- FeCo₂Ni (Fm-3m): r²SCAN bulk modulus 203 GPa
- NiCoIr₂O₆ (Pmn2₁): r²SCAN+U atomic volume 10 A^3/atom
- MgTi7O12 (C2/c): r²SCAN atomic volume 11 A^3/atom
- RuRhAs₂ (Pmn2₁): GGA-PBEsol net magnetic moment μ 0.0 μB/atom
- NdHfAl₂ (R-3m): r²SCAN crystal density 7.03 g/cm^3, formation energy with respect to competing phases 46 meV/atom, N(EF) 0.54 per eV per atom
- Hf₅FePd₁₄ (P4/m), j: 0.4, double counting: fixed, bands: pbesol, kelvin: 600: PBEsol+DMFT at 600 K with J = 0.4 eV and a fixed double counting magnetic-ion character at the poorer band edge in DMFT, set to 0 if gapless or if a wide band determines the gap 0.00 %
- Sr₂Cu₂IrO₅ (C2/c): r²SCAN largest atomic magnetic moment 0.68 μB, saturation magnetic polarisation Js 0.01 T, absolute spin polarisation at the Fermi level 33 %, energy by which FM order is favored over the best competing order -25 meV per magnetic atom
- Ni₃In₂Bi₅ (I4/mmm): r²SCAN+rVV10 formation energy from the elements 0.1 eV per atom
- FeSc2TaS6 (I41/amd): r²SCAN+rVV10 largest atomic magnetic moment 3.16 μB, saturation magnetic polarisation Js 0.00 T, absolute spin polarisation at the Fermi level 0.00 %, energy by which FM order is favored over the best competing order -22 meV per magnetic atom
- Cs₂Ag₂HgAs₂ (C2/m): r²SCAN+rVV10 net magnetic moment μ 0.0 μB/atom
- ordered Na₀.₅Li₀.₅O (Cmme): r²SCAN crystal density 2.43 g/cm^3, formation energy with respect to competing phases 122 meV/atom, cohesive energy (E_coh) 3.35 eV per atom
- Mg₃Al₂Sb₂ (R-3m): r²SCAN+rVV10 formation energy from the elements -0.2 eV per atom
- HfNb₃S₂ (Pmma): r²SCAN atomic volume 18 A^3/atom
- Fe2MnGe (P4/mmm), (001) surface: r²SCAN surface formation energy 1.9 J/m2
- LaTiAg6 (R3m): r²SCAN formation energy from the elements 0.0 eV per atom
- MgPdInSb3 (P4/nmm): r²SCAN+rVV10 atomic volume 24 A^3/atom